RhIrB2O6 in R-3 was studied in HSE06 hybrid DFT, where its theoretical largest energy gap near the Fermi level equals 3.004 eV and its theoretical energy separation between the highest filled and lowest empty states equals 3.004 eV.

A phosphorus substitutional on selenium in CdZn7S7Se in P3m1 (1 in 4) was studied in GGA-PBEsol (remark: doubtful: the moment doesn't fit the electron count, so bands are partly filled on this k-mesh), where its theoretical largest energy gap near the Fermi level equals 0.542 eV and its theoretical energy separation between the highest filled and lowest empty states equals 0.000 eV.

A neutral Ag interstitial in KAgRuCl6 in P312 (27-atom cell) was studied in CAM-B3LYP (remark: doubtful: the cells may be in different spin or electronic states, so their differences needn't come from the stated change), where its theoretical largest energy gap near the Fermi level equals 3.344 eV.

A neutral Cu interstitial in Zn7Se6Te in Imm2 (28-atom cell) was studied in rev-vdW-DF2, where its theoretical largest energy gap near the Fermi level equals 0.638 eV and its theoretical energy separation between the highest filled and lowest empty states equals 0.000 eV.

In the lab, undoped GeO2 (rutile, P42/mnm) shows an optical gap of 5.35 eV (direct-allowed transition). Within RS-DDH, a nitrogen substitutional on oxygen (site 2 of 2) in GeO2 in I-4 (1 in 24) is found to have a theoretical largest energy gap near the Fermi level of 5.519 eV, a theoretical energy separation between the highest filled and lowest empty states of 5.519 eV, a net spin magnetization integrated over the cell of 1 μB and a maximum site-projected spin moment of 0.700 μB.

Within HSE06 hybrid DFT, a neutral selenium-site vacancy (site 2 of 2) in AuGaSe2 in Cc (32-atom cell) is found to have a theoretical largest energy gap near the Fermi level of 1.376 eV and a theoretical energy separation between the highest filled and lowest empty states of 1.376 eV.

Within vdW-DF3-opt1, a tin substitutional on indium in Sc2InN3 in Cmcm (25% Sn) is found to have a theoretical largest energy gap near the Fermi level of 0.867 eV and a theoretical energy separation between the highest filled and lowest empty states of 0.000 eV.

A tungsten substitutional on niobium (8-fold site) in NaNb3O8 in Ibam (1 in 6) was studied in LAK, where its theoretical largest energy gap near the Fermi level equals 2.326 eV and its theoretical energy separation between the highest filled and lowest empty states equals 0.599 eV.

In6NP5 in Pmm2 was studied in HSE06 hybrid DFT, where its theoretical largest energy gap near the Fermi level equals 0.364 eV and its theoretical energy separation between the highest filled and lowest empty states equals 0.364 eV.

Within HSE06 hybrid DFT, Cd substituting for Au in KAuHgS2 in P-1 (1 in 6) is found to have a theoretical largest energy gap near the Fermi level of 1.513 eV and a theoretical energy separation between the highest filled and lowest empty states of 0.000 eV.

Within HSE06 hybrid DFT, a zinc substitutional on copper in Cu2HgGeSSe3 in Cm (1 in 8) is found to have a theoretical largest energy gap near the Fermi level of 0.510 eV and a theoretical energy separation between the highest filled and lowest empty states of 0.000 eV.

Within HSE06 hybrid DFT, Cs2HgClBr3 in Immm is found to have a theoretical largest energy gap near the Fermi level of 2.195 eV and a theoretical energy separation between the highest filled and lowest empty states of 2.195 eV.